First-principles data

compound & space group & case & theory & remark & result \\
\hline
Sb2 Sc3 Zr1 & P-4m2, tetragonal & - & HSE06 & doubtful: it includes the strain energy of another functional's geometry & formation energy -0.88 eV per atom \\
La1 Li2 O4 Rh1 & P2/m, monoclinic & - & PBEsol+DMFT & - & largest lasting moment of a d shell in the paramagnet 0.000 μB; largest instantaneous moment of a d shell 1.109 μB \\
ZrHf2Mo & P4/mmm & - & vdW-DF3-opt1 & - & theoretical band gap 0.00 eV \\
Nb1 Pt1 & Pmma, orthorhombic & - & PBEsol & - & electron-phonon coupling constant λ 0.411; electrons' mean free path at 300 K 6.508 nm \\
Pb4P2IBr & P2/m & - & LAK & - & volume 33.0 Å³ per atom \\
Ba1 La1 Na1 S3 & Cmcm, orthorhombic & - & PBEsol & - & static dielectric constant 19.2 \\
O4 Sc1 Y1 & Cm, monoclinic & - & mBEEF & - & volume 11.9 Å³ per atom \\
Al6 Ca1 Pd1 & P4/mmm, tetragonal & - & MACE-MPA-0 (machine-learned potential) & without LO-TO splitting & highest zone-center phonon 364 cm⁻¹ \\
La1 Na2 Sb1 Te4 & P2/m, monoclinic & - & PET-OMat-S (machine-learned potential) & - & volume 33.9 Å³ per atom \\
Ag1 Bi1 O1 Se1 & P4/nmm, tetragonal & - & PBEsol & - & volume 18.5 Å³ per atom \\
As2 B2 Ga1 N1 & P3m1, trigonal & - & r2SCAN & - & theoretical smallest direct gap 0.249 eV \\
Cu2 S2 Se2 Si1 Zn1 & Fmm2, orthorhombic & - & PBEsol & - & formation energy -0.48 eV per atom \\
SnSi9 & I-4 & on the lattice of GeSi9 & r2SCAN & without LO-TO splitting & highest zone-center phonon 531 cm⁻¹ \\
Ge2 Nb1 Sb2 Zr1 & P4mm, tetragonal & -3% biaxial strain in the (001) plane & MACE-MPA-0 (machine-learned potential) & - & lowest optical phonon at the zone centre (negative if imaginary) 106.0 cm⁻¹ \\
Au1 In1 Ni1 Pd1 & Pmmm, orthorhombic & - & r2SCAN & - & electron-phonon coupling constant λ 0.126; electrons' mean free path at 300 K 21.77 nm \\
Cu1 Hf1 Ir2 & P4/mmm, tetragonal & - & optPBE-vdW & - & elastic constant C13 179.8 GPa; elastic constant C33 313.0 GPa; elastic constant C44 117.6 GPa; Poisson's ratio (Hill average) 0.305; longitudinal speed of sound in a polycrystal 4.562 km/s; transverse speed of sound in a polycrystal 2.418 km/s \\